Computed values

crystal  system  functional  remark  result
V_O + SH complex near the a-SiO2/a-InGaZnO4 interface  0.8 Å into the a-InGaZnO4 from interface 1  hybrid DFT (HSE06)  one site in one model; a metastable level; the passivant doesn't stay bonded at the defect; includes a wider rearrangement of the stack; this method missed its lab check  +2/+1 trap level above the valence band edge of amorphous InGaZnO4 1.08 eV
Zn on Al's site near the interface of amorphous Al2O3 on amorphous InGaZnO4  0.4 Å into the amorphous Al2O3 from interface 2, at a site bonded to 4 O  hybrid DFT (HSE06)  one site in one model; involves a charge at which the stack's own anions bond to each other; this method missed its lab check  +1/-1 trap level above the valence band edge of amorphous InGaZnO4 1.20 eV; E_CBM(a-InGaZnO4) − ε(+1/-1) 1.42 eV; +1/-1 trap level above the valence band edge of amorphous Al2O3 1.06 eV; E_CBM(a-Al2O3) − ε(+1/-1) 4.38 eV
an O vacancy with added S near the interface of amorphous HfO2 on amorphous InGaZnO4  0.0 Å into the amorphous HfO2 from interface 1  HISS  one site in one model; a metastable level in HSE06; the glass itself may hold the carrier; includes a wider rearrangement of the stack; the same calculation in HSE06 missed its lab check  +2/+1 trap level above the valence band edge of amorphous InGaZnO4 2.68 eV; +1/0 trap level above the valence band edge of amorphous InGaZnO4 2.58 eV